Calculations on the (110) surface of WMn2Al (Fm-3m) (8.3 Å film) with PBEsol yield a work function Φ of 4.90 eV.
With PET-MAD-S 1.6 (machine-learned potential), we obtain for Cu₂PdTi₂ (P4/nmm) a stiffness matrix element C44 of 76.20 GPa and a Hill-averaged Poisson ratio of 0.352.
Calculations on CuCeOTe (P4/nmm) with TASK yield a density of states within about 0.2 eV of the Fermi energy of 1.157 states/eV per atom, a spin polarization around the Fermi energy of 100 % and a max. atomic spin moment ms of 0.961 μ_B.
With HSE06, we obtain for the (100) facet of HgAg₂GeTe₄ (I-42m) (d_slab = 12.7 Å) an EA of 4.68 eV.